{"compound": "LuS2", "space_group": "P21/c", "method": "PBEsol", "average distance from the Lu site to its 9 nearest neighbors [angstrom]": 2.800}